Computed values

- Co₂VSe₃ [P2₁/m]: r2SCAN meta-GGA bulk modulus B 24 GPa
- Dy3Y2Se7 [C2/m]: r2SCAN meta-GGA ρ_calc 6.52 g/cm3, decomposition energy ΔE_d (compound minus competing phases) 19 meV per atom, electronic DOS g(E_F) 0.13 per eV per atom
- Ba₃Bi₂O₈ [R3̄m]: DD-r²SCANH with spin-orbit coupling theoretical band gap E_g 3.93 eV
- FeIr₈ [I4/mmm]: r2SCAN meta-GGA spin polarization P of the electric current (P < 0 for minority spin) -11 %, ħω_p (minimum over directions) 5.32 eV, plasma frequency maximized over polarization directions 5.40 eV, resistivity scaling figure of merit ρ_0 × λ 8.0 10⁻¹⁶ Ω m², resistivity × electron MFP, best axis 7.4 10⁻¹⁶ Ω m², ρλ along the worst axis 8.3 10⁻¹⁶ Ω m²
- ZrO2 [Pca21], neutral O vacancy, O-rich: r2SCAN meta-GGA defect formation energy 6.28 eV
- LiEuCu₂As₂ [P3̄m1]: r2SCAN meta-GGA bulk modulus B 77 GPa
- Li₈Pb₃ [R3̄m]: r2SCAN meta-GGA elastic shear modulus 22 GPa, Young's modulus of elasticity 52 GPa
- LaTa₃O₉ [P2₁/m], (102̄)-oriented surface: r2SCAN meta-GGA surface energy 0.63 J/m2